We ran DFT (PBEsol) on a perovskite SrZrO3 supercell of 8 formula units with 1 Zr replaced by In and another 1 by Ta (lowest arrangement found, stress-free, space group P-1, pseudocubic axes a ≤ b ≤ c) (remark: the same calculation in r2SCAN+rVV10 missed its lab check) and found that its frequency of the soft mode polarized along a is 111 1/cm, its frequency of the soft mode polarized along b is 95 1/cm, its ω_soft (E ∥ c) is 149 1/cm, its Δε_soft/ε_ion along a is 0.14, its relative weight of the soft mode in the phonon part of the permittivity (E ∥ b) is 0.12 and its soft-mode share of the c-axis lattice permittivity is 0.12.

When R3m-phase InGaZnO4 doped on the Zn site at V/(V + Zn) = 11.1 at.% (1.4×10²¹ V atoms/cm³) (crystal with Ga and Zn in separate layers, periodic array of neutral dopants, at the undoped r2SCAN lattice, no spin-orbit coupling) is calculated with TASK on r²SCAN geometries (remark: the same calculation in HSE06 missed its lab check), the theoretical band-gap change ΔEg for jellium electron doping of the pure host to the same carrier concentration is -0.034 eV, the optical band gap widening (undoped host, same electron concentration, jellium background) is 1.244 eV, the conductivity effective mass of the undoped host with an equal electron concentration in jellium is 0.473 mₑ and the unscreened Drude plasma energy with the dopants replaced by jellium at the same free-electron density is 1.99 eV.

We ran r²SCAN with half a core hole on an O atom (neighbours Ga at 1.82 Å (which has 4 O), Zn at 1.86 Å (3 O), Zn at 1.88 Å (3 O); 3.32 Å from the defect) at an O vacancy (charge 0; the missing O was bonded to 1 In, 1 Ga and 1 Zn; nearest metals In at 1.7 Å, Ga at 1.7 Å, Zn at 2.4 Å, Ga at 3.0 Å and Zn at 3.7 Å) in amorphous InGaZnO4 of low density (4.75 g/cm³) (1 eV broadening, energy scale calibrated to ZnO's measured peak) (remark: such values missed their lab check; a learned potential made the glass) and found that its O K-edge onset energy (σ = 0.25 Mb) is 532.73 eV, its O K-edge absorption centroid position in the 528–548 eV window is 539.18 eV, its position of the 1st of 2 absorption peaks at the O K edge is 537.0 eV and its O K-edge XAS peak position (peak 2 of 2) is 542.9 eV.

When a hafnium–vacancy defect pair (Hf_Al–V_O) in alpha-Al2O3 (charge -3) is calculated with DFT (r2SCAN), the Bader partial charge q on one oxygen atom lying 4.5 Å from the defect center is -1.65 e.

We ran PBEsol on rescaled r²SCAN geometries on (100) cleavage of orthorhombic HfSi2 (space group Cmcm) (C49 structure, axes c < a < b, a cut that shares one atomic plane's atoms between the two sides, with 1 Hf and 1 Si per cell outermost on one side and 1 Hf and 3 Si per cell on the other) (remark: not checked against measurements; may be of another magnetic state; this cut was chosen for its relaxed work, and a flat one may break fewer bonds) and found that its ideal work of separation W_sep to create two unrelaxed surfaces is 4.65 J m⁻² and its σ_max of the rigid traction–separation curve (estimated at the r²SCAN peak position) is 27.9 GPa.

We ran HISS on a vacancy–hydrogen defect pair (V_O–H_i) in HfZrO4 (space group Pc) (on the O site with 2 Hf + 1 Zr neighbours at a mean 2.11 Å, net spin 1 μB at charge +2 and 0 μB at charge +1, in a metastable form at charge +2) (remark: one charge is never the lowest (negative U); the pair isn't bound at some charges; the host itself traps this carrier about as well; this method missed its lab check) and found that its (2+/+) double donor level above the valence band is 0.81 eV and its (2+/+) double donor level below the conduction band is 5.68 eV.

When a Ga atom (bonded to 4 O; 3.26 Å from the defect) at interstitial H (charge -1; as H on metal; nearest metals Ga at 1.6 Å, Zn at 1.8 Å, Ga at 2.9 Å, Ga at 3.2 Å and Zn at 3.2 Å) in amorphous Ga-Zn oxide (Ga:Zn = 2:1) is calculated with HSE06 on r²SCAN geometries (remark: such values missed their lab check; a learned potential made the glass; usually not the lowest form at this charge), the ⁷¹Ga NMR quadrupolar coupling parameter C_Q is 10.2 MHz.

When a surface Al atom (bonded to 3 N, and to C of the adsorbate; 0.2 Å above the adsorbate-free surface's top heavy atom) beside reacted hexafluorobutadiene (split into 3 × F (on Al) and C4F3 (on Al and N)) on bare AlN(10-10) (coverage 1.08 per nm²) is calculated with HSE06 ΔSCF on r²SCAN+rVV10 geometries (remark: its lab check passed, but had no case like this; other products may be lower), the Al 2p3/2 chemical shift referenced to the substrate's own Al 2p3/2 line is 0.42 eV.

When a Zn atom (bonded to 4 O; 3.79 Å from the defect) (the lower in coupling of 2 such) at an O vacancy with one H 3.4 Å away (charge -1; as H on metal; the missing O was bonded to 4 Zn; the metals nearest to the vacant site are In at 1.8 Å, Zn at 1.9 Å, Zn at 1.9 Å, Zn at 2.7 Å and Zn at 3.1 Å) in a-In-Zn-O (cation ratio In:Zn = 1:3) is calculated with LAK on r²SCAN geometries (remark: such values missed their lab check; a learned potential made the glass; it may ionize in a larger cell; metals trap two of the electrons, and in HSE06 such forms are almost never as stable as charge +1; the sign means little, as η is near 1), the C_Q(⁶⁷Zn) is -22.7 MHz.

When a surface Ge atom (bonded to 3 Ge, and to N of the adsorbate; 0.6 Å below the adsorbate-free surface's top heavy atom; one of 2 alike) beside intact adsorbed Ti(NMe2)4 on bare (100)-oriented germanium surface with asymmetric dimers in a primitive (2×2) pattern (coverage 0.78 per nm²) is calculated with PBEsol ΔSCF on r²SCAN+rVV10 geometries (remark: its lab check passed, but had no case like this; a 3p hole stands in for the 3d one), the Ge 3d5/2 binding energy (referenced to the vacuum level of the adsorbate-free surface, calibrated to one measured line) is 33.93 eV and the Ge 3d5/2 chemical shift referenced to the substrate's own Ge 3d5/2 line is 0.10 eV.

We ran r²SCAN on r²SCAN+rVV10 geometries on a surface Ta atom (bonded to 10 Ta, and to 3 O of the adsorbate; 0.3 Å above the adsorbate-free surface's top heavy atom) beside reacted RuO4 (split into ORu (on Ta) and 3 × O (on Ta)) on bare (110)-oriented tantalum surface (coverage 0.81 per nm²) (remark: other products may be lower) and found that its ground-state Bader charge of Ta is 1.33 e and its net Bader charge of the core-ionized tantalum atom, core-hole charge included is 0.69 e.

We ran r²SCAN-D4/SMD//B3LYP-D4 on the aqueous cleavage of the Ge-O bond of Ge(OH)3-OGe(OH)3 (a cluster model of GeO2) by F⁻ (6 further explicit waters, etchant at 1 mol/L, associative path) (remark: this method missed its lab check; the change with temperature is unreliable) and found that its per-bond log10 TST rate (rate in s⁻¹) for 1 M etchant at T = 80 °C is 5.7.

We ran r²SCAN+rVV10 on rev-vdW-DF2 geometries on an ordered monolayer of the thiol C12H26S (R-SH → RS* + ½ H2, R = dodecyl) on bare (111)-oriented aluminum surface (4.84 molecules per nm², 1 per cell) (remark: this kind of calculation missed its lab check; such changes were mostly too negative; a thicker slab binds a little more weakly) and found that its work function shift ΔΦ on coating is -0.94 eV.

When a Ga atom (with a share of the trapped electrons; neighbours O at 1.82, 1.88 and 1.94 Å; nearest metal Ga at 2.48 Å; 1.45 Å from the defect) at an O vacancy (charge 0; the missing O was bonded to 3 Ga; nearest metals Ga at 1.5 Å, Ga at 1.5 Å, Ga at 3.4 Å, Ga at 3.7 Å and Ga at 3.7 Å) in amorphous In-Ga oxide (In:Ga = 1:5) is calculated with LAK on r²SCAN geometries (remark: such values missed their lab check; a learned potential made the glass; includes a lasting rearrangement of the glass), the ⁷¹Ga NMR quadrupolar coupling parameter C_Q is 24.2 MHz and the quadrupolar asymmetry is 0.28.

We ran RPBE at r²SCAN's lattice on a silicon–silicon defect pair (Si_Ga–Si_Ga) in zinc blende GaP (space group F-43m) (charge +1, C2v symmetry) and found that its mean bond length d_Si–P from the second Si of the defect pair to its 4 nearest P atoms (64-atom host supercell, 1×1×1 k-mesh) is 2.284 Å and its mean Si–P distance (one Si of the defect pair to 4 P neighbours, 64-site cell, 1 k-point) is 2.284 Å.

When the reaction Al(CH3)(Cp)* → Al(Cp)* + CH3* on Al-terminated NiAl(100) is calculated with rev-vdW-DF2 (remark: the saddle is mainly another motion than the bond's breaking), the Al-C bond length in the transition state (breaking bond) is 3.58 Å, the imaginary frequency of the transition state (magnitude, rigid slab) is 142 1/cm, the Bader charge on the adsorbate in the transition state (net) is -3.23 e and the zero-point energy contribution to the forward activation barrier is -0.03 eV.

We ran ωB97M-V//r²SCAN+rVV10 on the reaction H(g) + SiH2Cl* → SiH2* + HCl(g) (abstraction by a radical) at a surface C atom on otherwise H-covered diamond(111) (a neighbouring C bears H, 0.88 nm² cell) (remark: r2SCAN+rVV10 missed its lab check on barriers) and found that its activation barrier relative to the adsorbed state is 0.67 eV, its apparent activation energy (TS relative to the separated reactants) is 0.70 eV, its reverse barrier height with respect to the products in their adsorbed state is 0.72 eV and its Ea,overall incl. desorption (largest energy increase from any state to a later one) is 0.70 eV.

When the band of the antisymmetric N-H stretch of hydrogen-bonded NH2 bonded to Si (one mode per cell) at the reacting site before the step N-MoF5* + NH3 → N-MoF4(NH2)* + HF (earlier: MoF6 binds at N-H and loses F as HF; one surface proton had also moved) on (0001) face of beta-Si3N4 carrying 6.0 NH2 sites and 6.0 NH sites per nm² (1.5 nm² cell) is calculated with r²SCAN+rVV10 (remark: not checked against measurements), the absolute IR intensity A per cell (E-field perpendicular to the surface) is 10 km/mol.

When the reaction O-H* + O-V(NMe2)3* → (O)2V(NMe2)2* + HNMe2 (later ligand exchange; following O-H* + V(NMe2)4 → O-V(NMe2)3* + HNMe2; the grafted V is bonded to one O of the surface) on amorphous SiO2 with 4.1 OH per nm² (1.45 nm² cell) is calculated with r²SCAN+rVV10 (remark: one patch of a glass that a learned potential made), the interatomic distance of the newly created V-O bond in the reaction product is 1.88 Å.

When HfCp2Me2 adsorbed on bare θ-TaN(0001), ending in Ta (coverage 1.12 per nm², intact) is calculated with vdW-DF2 (remark: the same calculation in r2SCAN+rVV10 missed its lab check; partly dissociated, with a bond stretched by over 18%; the surface is metastable, as it has a lower form; at best metastable, as a reacted form is lower in r2SCAN+rVV10), the adsorption energy E_ads (negative = exothermic) is -0.12 eV.

When a neutral Zn atom on In's site in 2×2 In adatom structure of clean InN(0001) (1.30 nm² cell) is calculated with RPBE//r²SCAN+rVV10 (remark: r2SCAN+rVV10 missed its lab check; includes a rearrangement of the surface; the polar slab has an unscreened field; the reference's carrier lies at the surface, so it depends on that one's depth), the segregation energy from the fifth atomic plane to a site in the topmost plane that bears an adatom (negative means favourable) is -1.01 eV.

When a Zn atom (neighbours O at 1.99, 2.00 and 2.06 Å; H at 1.66 Å; nearest metal Zn at 2.91 Å; 1.66 Å from the defect) at an O vacancy with one H 2.2 Å away (charge -1; as H on metal; the missing O was bonded to 2 In and 1 Zn; the metals nearest to the vacant site are Zn at 1.7 Å, In at 1.7 Å, In at 1.9 Å, Zn at 3.1 Å and Zn at 3.5 Å) in a-In-Zn-O (cation ratio In:Zn = 1:1) is calculated with LAK on r²SCAN geometries (remark: such values missed their lab check; a learned potential made the glass; it may ionize in a larger cell; metals trap two of the electrons, and in HSE06 such forms are almost never as stable as charge +1), the C_Q(⁶⁷Zn) is 12.1 MHz and the quadrupolar asymmetry is 0.71.

When the aqueous equilibrium [WO3(OH)]⁻ + C3H6O3 ⇌ [WO2(C3H4O3)(OH)(H2O)]⁻ (ligand, in any protonation state: L-lactate) is calculated with ωB97M-V/SMD//B3LYP-D4 with 12 explicit outer waters plus a DLPNO-CCSD(T) correction found without them (remark: not checked against measurements, and ωB97M-V/SMD's mean absolute error on binding constants is 2.5 log units), the log10(Keq) at T = 25 °C is 9.0.

We ran transition-state theory with Eckart tunneling on PBE0-D3(BJ)//ωB97X-D3(BJ) on the gas-phase proton-transfer reaction W(OH)Cl5 + H2O → W(OH)2Cl4 + HCl (remark: the same calculation in ωB97M-V missed its lab check on rates) and found that its base-10 logarithm of the limiting high-pressure rate constant k∞ in cm³ molecule⁻¹ s⁻¹ at 100 °C is -23.5, its base-10 logarithm of the limiting high-pressure rate constant k∞ in cm³ molecule⁻¹ s⁻¹ at 200 °C is -21.5, its base-10 logarithm of the limiting high-pressure rate constant k∞ in cm³ molecule⁻¹ s⁻¹ at 300 °C is -20.2 and its base-10 logarithm of the limiting high-pressure rate constant k∞ in cm³ molecule⁻¹ s⁻¹ at 400 °C is -19.2.

We ran LAK with a full core hole on r²SCAN geometries on an O atom (neighbours Zn at 1.88 Å (which has 3 O), Zn at 1.96 Å (4 O), Zn at 2.00 Å (4 O), Zn at 2.08 Å (4 O)) in amorphous Ga-Zn oxide (Ga:Zn = 1:5) (defect-free, quenched sample 4, 1 eV broadening, energy scale calibrated to ZnO's measured peak) (remark: such values missed their lab check; a learned potential made the glass) and found that its O K-edge XAS peak position (5th of 5 peaks) is 545.4 eV.

When a gallium dopant on an indium site (Ga_In) in cubic In2O3 (in its lowest form at each charge) is calculated with DD-r²SCAN (remark: not checked against measurements), the defect relaxation volume in charge state +1 at EF = E_VBM is -5.9 Å^3 and the relaxation volume ΔV_rel of the +1 charge state, Fermi energy at the conduction band edge is -0.3 Å^3.

When the reaction Al(C2H5)3* → Al(C2H5)2* + C2H5* on Al-terminated RuAl(100) precovered with 2.5 Me-amd per nm² (1.61 nm² cell, Me-amd: N,N'-dimethylacetamidinate) is calculated with harmonic transition-state theory on r²SCAN+rVV10//rev-vdW-DF2 (remark: the same calculation in rev-vdW-DF2 missed its lab check on clean surfaces' barriers; the layer rearranges into a higher form than its reference, and a lower one may exist; may be too fast, as any rise to the separated fragments isn't counted), the log10 of the forward rate constant in s⁻¹ at 200 °C is 2.1, the log10 of the forward rate constant in s⁻¹ at 300 °C is 4.1, the log10 of the forward rate constant in s⁻¹ at 400 °C is 5.4 and the log10 of the reactive sticking coefficient at 300 °C, neglecting site blocking by the layer is -6.3.

When an O atom (bonded to 2 Ga and 2 Zn; 3.18 Å from the defect) at an O vacancy holding two H (charge +2; as one H on metal and a hydroxyl; the missing O was bonded to 2 Ga and 1 Zn; nearest metals Ga at 1.8 Å, Ga at 1.9 Å, Zn at 2.6 Å, Zn at 3.2 Å and Ga at 3.4 Å) in In-Ga-Zn oxide (amorphous, 1:3:6 metal atomic ratio) is calculated with DFT (r2SCAN) (remark: not checked against measurements; a learned potential made the glass; without the cell's charged background, about 0.2 eV higher per unit of positive charge; with the core hole its sign may differ), the initial-state O 1s core-level shift (CLS) from the mean O binding energy in the defect-free film is 1.48 eV and the defect-induced initial-state shift in the O 1s binding energy of the same atom is 0.33 eV.

When an O atom (bonded to 2 In, 1 Ga and 1 Zn; 2.47 Å from the defect) at interstitial H (charge +1; as a hydroxyl; nearest metals Ga at 2.4 Å, Ga at 2.6 Å, Ga at 2.6 Å, In at 2.6 Å and In at 2.9 Å) in amorphous In-Ga-Zn oxide (In:Ga:Zn = 3:2:1) is calculated with HSE06 on r²SCAN geometries (remark: such values missed their lab check; a learned potential made the glass), the NQCC C_Q for ¹⁷O is 2.93 MHz.

We ran hybrid DFT (HSE06) on a boron dopant on a beryllium site (B_Be) in wurtzite BeO (net spin 0 μB at charge -1 and 1 μB at charge -2) (remark: it has rearranged away from the named sites; one charge is never the lowest (negative U); such energies were too low in their lab check) and found that its vertical photoionization energy for electron emission from charge state -2 is 3.37 eV and its photon energy of vertical emission on hole capture at charge -2, if radiative is 6.19 eV.

We ran r²SCAN molecular dynamics on the recoil ejection of W from the surface of clean (100)-oriented tungsten surface (kick 25° from the outward normal at a random open azimuth to the W atom, which has 9 W-W bonds to the surface and is outermost, 0.80 nm² cell at 0 K, one trajectory after a recoil of 13.4 eV) and found that its maximum restoring force F_max on W is 3.47 eV/Å, its upward displacement of the W atom at maximum force is 0.74 Å, its trajectory angle to the surface normal upon detachment of the tungsten is 72 °, its lateral KE of the ejected W as it comes clear is 3.82 eV, its kinetic energy of the substrate when W clears the surface is 0.96 eV and its largest slab-atom displacement at the moment the ejected W comes clear is 0.37 Å.

We ran hybrid DFT (HSE06) on an O vacancy with added 2 H near the interface of amorphous HfO2 on amorphous SiO2 (0.8 Å into the amorphous SiO2 from interface 1) (remark: one site in one model; not checked against measurements) and found that its BE (positive if bound) vs. 2 separate interstitial H 4.0 Å into a-SiO2, EF at the a-HfO2 gap centre is 1.12 eV and its E_bind (>0 if bound) with respect to 2 separate H_i at 4.0 Å inside a-SiO2, EF at the a-HfO2 conduction-band minimum is -1.42 eV.